Calculated properties

With PBE+U, we obtain for Gd$_{3}$CoNi (No. 12) a calculated k-mesh bandgap (can be wider than the actual bandgap, values under 0.1 eV given as 0) of 0.00 eV.

With PBE+U, we obtain for LiCu$_{2}$CrF$_{7}$ (No. 15) a calculated k-mesh bandgap (can be wider than the actual bandgap, values under 0.1 eV given as 0) of 0.00 eV.

With GGA-PBE, we obtain for Cr2Ni12P7 (P-6) a calculated k-mesh bandgap (can be wider than the actual bandgap, values under 0.1 eV given as 0) of 0.00 eV.

With r2SCAN meta-GGA, we obtain for Sr$_{4}$VO$_{6}$ (No. 167) a calculated k-mesh bandgap (can be wider than the actual bandgap, values under 0.1 eV given as 0) of 0.71 eV.

Calculations on Mg$_{3}$NiCr$_{8}$O$_{16}$ (No. 8) with r2SCAN meta-GGA yield a calculated k-mesh bandgap (can be wider than the actual bandgap, values under 0.1 eV given as 0) of 1.47 eV.

With PBE+U, we obtain for GdOs$_{2}$AlC (No. 63) a calculated k-mesh bandgap (can be wider than the actual bandgap, values under 0.1 eV given as 0) of 0.00 eV.

With PBE+U, we obtain for Li2FeOF3 (P41) a calculated k-mesh bandgap (can be wider than the actual bandgap, values under 0.1 eV given as 0) of 3.14 eV.

With PBE+U, we obtain for Gd$_{2}$PtAl$_{6}$Si$_{4}$ (No. 166) a calculated k-mesh bandgap (can be wider than the actual bandgap, values under 0.1 eV given as 0) of 0.00 eV.

Calculations on Pr2LaMn5Ge (Imma) with GGA-PBE (remark: 4f levels left out) yield a calculated k-mesh bandgap (can be wider than the actual bandgap, values under 0.1 eV given as 0) of 0.00 eV.

With GGA-PBE, we obtain for SmYFe$_{6}$ (No. 160) (remark: 4f levels left out) a calculated k-mesh bandgap (can be wider than the actual bandgap, values under 0.1 eV given as 0) of 0.00 eV.

With PBE+U, we obtain for Na$_{2}$VFeO$_{4}$ (No. 5) a calculated k-mesh bandgap (can be wider than the actual bandgap, values under 0.1 eV given as 0) of 1.56 eV.

Calculations on Tm$_{3}$FeCo$_{2}$Si$_{6}$ (No. 71) with GGA-PBE (remark: 4f levels left out) yield a calculated k-mesh bandgap (can be wider than the actual bandgap, values under 0.1 eV given as 0) of 0.00 eV.